Calculated properties

* amorphous SiO2 with 4.1 OH per nm², reaction O-H* + Ru(tmm)(CO)3 → O-Ru(CO)3(tmm·H)* (Ru(tmm)(CO)3 = tricarbonyl(trimethylenemethane)ruthenium) at a full inhibitor layer of 1,3-dimethylimidazol-2-ylidene (bound by IMe + H* → C5H9N2*; 0.7 per nm²), 1.45 nm² cell: rev-vdW-DF2//r2SCAN+rVV10 (remark: not checked against measurements; one patch of a glass that a learned potential made; the slab has a lower form) apparent activation energy relative to the separated reactants 0.70 eV, energy barrier with respect to the adsorbed state 1.34 eV, ΔE‡ shift of the TS level by the inhibitor (inhibited − uninhibited, best site on each) 0.46 eV, final-state energy with products adsorbed, relative to reactants at infinite separation -0.33 eV
* cyclo[C(CH3)CH2CH2CH2CH]* + * → cyclo[C(CH3)CH2CH2CHCH]* + H* over Ir(211): harmonic transition-state theory on rev-vdW-DF2 (remark: this method missed its lab check on barriers) log10(k_f/s⁻¹) at 200 °C 11.1, log10(k_f/s⁻¹) at 300 °C 11.5, log10(k_f/s⁻¹) at 400 °C 11.8, log10 of the reverse reaction rate per site in s⁻¹ at unit coverages and 300 °C 4.8, reactive sticking coefficient at 300 °C (log10) 0.0
* aqueous complexation reaction [Ga(H2O)6]³⁺ + Br⁻ = [GaBr(H2O)5]²⁺ + H2O: PBE0-D3(BJ)/SMD//B3LYP-D4 with no outer waters (remark: the same calculation in ωB97M-V/SMD missed its lab check; the method's mean absolute error on like measurements is 8.8 log units) decadic logarithm of the complexation constant at 25 °C 9.1
* phosphosilicate glass (PSG) with P:Si = 1:8 (Si32P4O74 model), reaction P-O + HF → P-F + H-O of one molecule with one P-O bond, at one 1.59 Å bond picked for a low product, with the attacked P bonded to 4 O, and the leaving O to 2 P at an angle of 132° to the bond: r2SCAN+rVV10 (remark: the glass is a bond-switching model; other bonds change too; the highest of 2 saddles; the H passes by way of another atom; rough, as the saddle's unstable mode wasn't resolved; a higher saddle may lie on the way) zero-point energy correction to the transition-state energy relative to the free gas and the empty glass 0.09 eV
* reaction W(CH3)6(gas) + 2 SiH3N(CH3)2(gas) ⟶ WSi2(solid) + 2 CH3NCH2(gas) + 4 H2(gas) + 6 CH3(gas): optB88-vdW//rev-vdW-DF2 (remark: this method missed its lab check, putting depositions too far uphill) electronic energy of reaction 9.48 eV, free energy change of the reaction at 200 °C, 1 bar of each gas 2.47 eV, free energy change of the reaction at 300 °C, 1 bar of each gas 1.23 eV, free energy change of the reaction at 400 °C, 1 bar of each gas 0.00 eV
* amorphous oxide of In and Zn in the atomic ratio 2:1, O atom (neighbours Zn at 1.97 Å (which has 4 O), Zn at 2.03 Å (5 O), In at 2.16 Å (6 O), In at 2.17 Å (6 O); 2.36 Å from the defect) at interstitial H (charge 0; as H on metal; nearest metals Zn at 1.8 Å, Zn at 1.9 Å, Zn at 2.4 Å, In at 2.6 Å and In at 2.9 Å): r²SCAN (remark: a learned potential made the glass; the structure isn't a minimum in HSE06; this form is never the stable one in HSE06) isotropic ¹⁷O hyperfine constant a_iso -23.2 MHz, smallest-magnitude principal value of the ¹⁷O hyperfine tensor -9.7 MHz, intermediate-magnitude principal value of the ¹⁷O hyperfine tensor -9.8 MHz, ¹⁷O HFC tensor principal value of greatest magnitude -49.9 MHz
* amorphous HfO2 with 6.7 OH per nm², reaction O-H* + HfCp(NMe2)3 → O-Hf(C5H5)(NMe2)2* + HNMe2 (HfCp(NMe2)3 = (cyclopentadienyl)tris(dimethylamido)hafnium) at a full inhibitor layer of trimethoxy(propyl)silane (bound by Si(nPr)(OMe)3 + H* → SiC5H13O2* + CH4O; 2.5 per nm²), less one molecule per cell,, 1.19 nm² cell, gas at 10 Pa: transition-state theory on optB88-vdW//r2SCAN+rVV10 (remark: not checked against measurements; one patch of a glass that a learned potential made; with estimated vibrations) activation energy for reaction out of the adsorbed state from the Arrhenius equation at 250 °C 1.50 eV, base-10 logarithm of the unimolecular rate constant from the adsorbed state in s⁻¹ at 250 °C -4.5, log10 k_r (reverse reaction, k_r in s⁻¹) at 250 °C 8.9, log10 of the reaction probability at 250 °C -11.9
* gaseous Te(OMe), name: methoxotellurium: binary-encounter-Bethe (BEB) theory on Hartree-Fock orbitals with an ωB97M-V threshold (remark: not checked against measurements) peak total electron-impact ionisation cross-section 9.15 Å², electron impact energy at maximum σ_ion 67 eV